DFT results

monoclinic Tl₂OsO₅ (P2₁/c)
functional: HSE06
computed least direct gap: 1.27 eV